* cubic Ba$_{3}$NTe (space group Pm$\bar{3}$m): r2SCAN G 22 GPa, Young modulus 56 GPa